added Sc atom in hydrogenated amorphous silicon carbide with 42% H (SiC:H), ensemble mean over amorphous models, lowest-energy site in each by HSE06 on r2SCAN geometries (remark: not checked against measurements; the glass is a bond-switching model; charge or spin leaves the guest in some cells; a charge between them is left out, as it didn't stay on the guest) -> charge-state transition level (+/3+) referenced to the VBM 0.00 eV
diamond cubic Si in Fd-3m, Se on Si's site next to Te on Si's site, in its lowest form at each charge by DFT-HSE06 -> charge-state transition level (0/+) referenced to the VBM 1.04 eV, pressure coefficient of the (+1/0) transition level relative to the valence band maximum -12 meV/GPa, shift per unit pressure of the (+1/0) trap depth measured from the conduction band edge, EC − ET -6 meV/GPa
Si2CN4 in #41, W substitutional on Si (W_Si) by DFT-HSE06 (remark: spin-orbit coupling matters here, and is left out; less sure for a partly filled d or f shell; the carriers may be the host's own; a charge may not be stable; the host's gap may be too narrow) -> acceptor ionization energy (-/0) 4.36 eV, charge-state transition level (-/0) under the CBM 1.42 eV, charge-state transition level (2-/-) referenced to the VBM 4.74 eV, charge-state transition level (2-/-) under the CBM 1.04 eV, charge-state transition level (3-/2-) referenced to the VBM 5.11 eV, charge-state transition level (3-/2-) under the CBM 0.68 eV
α-Al2O3 in #167, interstitial N (N_i), spin state with total moment 0 μB for defect charge +3 and 1 μB for defect charge +2 by DFT-r2SCAN (remark: the same atoms are lower as another defect; this method missed its lab check) -> charge-state transition level (2+/3+) referenced to the VBM 0.46 eV, charge-state transition level (2+/3+) under the CBM 6.69 eV
in-layer B interstitial defect in free-standing ML 1T-SnS2 by rev-vdW-DF2 (remark: such values missed their lab check) -> charge-state transition level (+/2+) referenced to the VBM -0.42 eV, charge-state transition level (+/2+) under the CBM 1.90 eV, ε(+2/+1) vs. vacuum -7.36 eV
wurtzite GaN, Ga vacancy adjacent to a Ge substitutional on Ga (V_Ga–Ge_Ga), spin state with total moment 1 μB for defect charge -1 and 0 μB for defect charge -2 by DFT-r2SCAN (remark: this method missed its lab check) -> charge-state transition level (2-/-) referenced to the VBM 1.42 eV, charge-state transition level (2-/-) under the CBM 0.94 eV
ordered Mg0.75Cd0.25Te in #215, Ge substitutional on Te (Ge_Te), ordered alloy by r2SCAN+rVV10 with HSE06 band edges (remark: spin-orbit coupling matters here, and is left out; a charge may not be stable; an unsure finite-size correction; the host's gap may be too narrow) -> charge-state transition level (2+/4+) referenced to the VBM 0.26 eV, charge-state transition level (2+/4+) under the CBM 2.49 eV
4H-SiC in #186, Mg substitutional on Si adjacent to a Be substitutional on Si (Mg_Si–Be_Si), charge-state-specific ground-state geometry by HSEsol (remark: the spin is unsure; not checked against measurements) -> acceptor ionization energy (-/0) 0.65 eV, pressure coefficient of the (0/-1) transition level relative to the valence band maximum 0 meV/GPa, shift per unit pressure of the (0/-1) trap depth measured from the conduction band edge, EC − ET 2 meV/GPa
interstitial Ru in amorphous WO3, ensemble mean over amorphous models, lowest-energy site in each by DD-PBE0 on r2SCAN geometries (remark: not checked against measurements; a learned potential made the glass) -> charge-state transition level (3+/4+) referenced to the VBM 2.32 eV
MgO in #225, Ga substitutional on Mg (Ga_Mg), spin state with total moment 0 μB for defect charge +1 and 1 μB for defect charge 0 by DD-r2SCAN (remark: one charge is never the lowest (negative U)) -> charge-state transition level (0/+) referenced to the VBM 7.31 eV, donor ionization energy (0/+) 1.31 eV
monoclinic HfO2, O vacancy adjacent to the Hf vacancy (V_O–V_Hf), at the O site with 3 Hf neighbors (average distance 2.08 Å), spin moment 1 μB in the +1 charge state and 0 μB in the 0 charge state by DD-r2SCAN -> charge-state transition level (0/+) referenced to the VBM 1.83 eV, donor ionization energy (0/+) 4.75 eV
α-As2Te3 in #12, Pb substitutional on As (Pb_As), Wyckoff position 4i, 3-fold coordinated by Te, average bond length 2.67 Å by r2SCAN+rVV10 with HSE06 band edges (remark: not converged with the cell's size; spin-orbit coupling matters here, and is left out; a charge may not be stable; this method missed its lab check) -> charge-state transition level (-/+) referenced to the VBM 0.09 eV, charge-state transition level (-/+) under the CBM 0.67 eV
zircon-type ZrSiO4, Ir substitutional on Si (Ir_Si) by r2SCAN with HSE06 band edges (remark: spin-orbit coupling matters here, and is left out; less sure for a partly filled d or f shell; the host's gap may be too narrow) -> charge-state transition level (2+/3+) referenced to the VBM 0.59 eV, charge-state transition level (2+/3+) under the CBM 5.86 eV, charge-state transition level (+/2+) referenced to the VBM 1.38 eV, charge-state transition level (+/2+) under the CBM 5.07 eV, charge-state transition level (0/+) referenced to the VBM 2.33 eV, donor ionization energy (0/+) 4.12 eV
zinc-blende ZnSe in F-43m, As on Se's site, net spin 1 μB at charge 0 and 0 μB at charge -1 by DD-r2SCAN -> acceptor ionization energy (-/0) 0.71 eV, charge-state transition level (-/0) under the CBM 2.09 eV; vs experiment: ZnSe (F-43m): defect level above the valence band 110 meV (for As, acceptor, approximate value), defect level above the valence band 0.7 eV (for As, acceptor, on Se site)
Al4Sb3As in P-43m, F on As's site, an ordered alloy by DD-RSH-CAM (remark: a charge may not be stable; spin-orbit coupling matters here, and is left out) -> charge-state transition level (2-/0) referenced to the VBM 1.20 eV, charge-state transition level (2-/0) under the CBM 0.28 eV
HfZrO4 in Pc, F on O's site next to interstitial H, on the O site with 1 Hf + 2 Zr neighbours at a mean 2.11 Å, net spin 1 μB at charge +1 and 0 μB at charge 0, in a metastable form at charge +1 by DFT-r2SCAN (remark: one charge is never the lowest (negative U); this method missed its lab check) -> charge-state transition level (0/+) referenced to the VBM 1.20 eV, donor ionization energy (0/+) 3.26 eV
BiSbTe3 in #10, Hf substitutional on Sb (Hf_Sb), ordered alloy by r2SCAN+rVV10 with HSE06 band edges + a hydrogenic model with r2SCAN's band mass (remark: an unsure finite-size correction; spin-orbit coupling matters here, and is left out; less sure for a partly filled d or f shell; this method missed its lab check) -> charge-state transition level (0/+) referenced to the VBM 0.60 eV, donor ionization energy (0/+) 0.00 eV
an extra Rh atom in amorphous AlN, mean over cells' lowest sites by HSE06 on r2SCAN geometries (remark: not checked against measurements; a learned potential made the glass; charge or spin leaves the guest in some cells) -> charge-state transition level (+/2+) referenced to the VBM 0.64 eV
zincblende CdTe in #216, Al substitutional on Cd (Al_Cd) by DD-RSH-CAM + a hydrogenic model with r2SCAN's band mass (remark: spin-orbit coupling matters here, and is left out; this method missed its lab check) -> charge-state transition level (0/+) referenced to the VBM 1.95 eV, donor ionization energy (0/+) 0.01 eV; vs experiment: CdTe (F-43m): defect level below the conduction band 0.014 eV (for Al, donor on Cd site), defect level below the conduction band 0.014 eV (for Al, donor, substitutional)
interstitial Co in amorphous In2O3, ensemble mean over amorphous models, lowest-energy site in each by HSE06 on r2SCAN geometries (remark: not checked against measurements; a learned potential made the glass; charge or spin leaves the guest in some cells; an electronic state is unsure; a charge between them is left out, as it didn't stay on the guest; inside a band) -> charge-state transition level (-/3+) referenced to the VBM 2.22 eV
bixbyite In2O3, In vacancy adjacent to a Mg substitutional on In (V_In–Mg_In), first In site 6-coordinate by O, mean 2.18 Å, second In site 6-coordinate by O, mean 2.19 Å, spin-only moments 3 μB (charge +1) and 2 μB (charge 0) by HISS (remark: the same atoms are lower as another defect; this method missed its lab check) -> charge-state transition level (0/+) referenced to the VBM 1.24 eV, donor ionization energy (0/+) 2.30 eV
alpha-quartz SiO2 in P3221, C on Si's site next to interstitial Na, in its lowest form at each charge by DD-r2SCAN (remark: not checked against measurements) -> charge-state transition level (0/+) referenced to the VBM 7.42 eV, pressure coefficient of the (+1/0) transition level relative to the valence band maximum 190 meV/GPa, shift per unit pressure of the (+1/0) trap depth measured from the conduction band edge, EC − ET -61 meV/GPa
ordered Mg0.25Zn0.75Se in #215, P substitutional on Mg (P_Mg), ordered alloy by G0W0 from r2SCAN + r2SCAN relaxation energies (remark: the host's gap may be too narrow; not converged with the cell's size; not checked against measurements) -> charge-state transition level (0/+) referenced to the VBM 2.06 eV, acceptor ionization energy (-/0) 2.32 eV
ordered In0.5Al0.5P in #115, Hf substitutional on Al (Hf_Al) by DD-RSH-CAM (remark: spin-orbit coupling matters here, and is left out; less sure for a partly filled d or f shell; a lower state may be missing; this method missed its lab check) -> charge-state transition level (0/+) referenced to the VBM 1.80 eV, donor ionization energy (0/+) 0.57 eV
β-Ga2O3, Sr substitutional on Ga (Sr_Ga), Ga site, CN = 6 (O), d_avg = 2.00 Å, M = 2 μB (q = +1), 1 μB (q = 0), metastable at q = 0 by HISS (remark: the same atoms are lower as another defect; this method missed its lab check) -> charge-state transition level (0/+) referenced to the VBM 1.16 eV, donor ionization energy (0/+) 4.23 eV
beta-Si3N4 in P63/m, Mg on Si's site next to interstitial H, net spin 1 μB at charge 0 and 0 μB at charge -1, in a metastable form at charge 0 by DFT-r2SCAN (remark: depends on the cell's size; this method missed its lab check) -> acceptor ionization energy (-/0) 0.23 eV, charge-state transition level (-/0) under the CBM 4.76 eV
alpha-Ge, monovacancy adjacent to a monovacancy (V_Ge–V_Ge), charge-state-specific ground-state geometry by DD-r2SCAN (remark: the spin is unsure) -> charge-state transition level (2-/0) referenced to the VBM 0.13 eV, pressure coefficient of the (0/-2) transition level relative to the valence band maximum -8 meV/GPa, shift per unit pressure of the (0/-2) trap depth measured from the conduction band edge, EC − ET 57 meV/GPa
wurtzite BeO in #186, interstitial H (H_i), net magnetization 0 μB (q = +1), 1 μB (q = 0), metastable geometry for q = +1 by DFT-HSE06 (remark: one charge is never the lowest (negative U)) -> charge-state transition level (0/+) referenced to the VBM 5.77 eV, donor ionization energy (0/+) 3.79 eV
interstitial Ni in amorphous La2Hf2O7, ensemble mean over amorphous models, lowest-energy site in each by DD-PBE0 on r2SCAN geometries (remark: not checked against measurements; a learned potential made the glass; charge or spin leaves the guest in some cells) -> acceptor ionization energy (-/0) 4.68 eV
cubic Sc2O3 in #206, interstitial Si (Si_i) by G0W0 from r2SCAN + r2SCAN relaxation energies (remark: a lower state may be missing; a charge may not be stable; the host's gap may be too narrow; the carriers probably lie mostly on the host's atoms; not converged with the cell's size; not checked against measurements) -> charge-state transition level (+/2+) referenced to the VBM 4.97 eV
rhombohedral Bi2Se3 in R-3m, Si on Bi's site by HSE06 + a hydrogenic model with r2SCAN's band mass (remark: spin-orbit coupling matters here, and is left out; this method missed its lab check) -> charge-state transition level (0/+) referenced to the VBM 0.84 eV, donor ionization energy (0/+) 0.00 eV
GaAlSb2 in P-4m2, As on Al's site, an ordered alloy by r2SCAN+rVV10 with HSE06 band edges (remark: a charge may not be stable; spin-orbit coupling matters here, and is left out) -> charge-state transition level (+/2+) referenced to the VBM 0.21 eV, charge-state transition level (+/2+) under the CBM 0.88 eV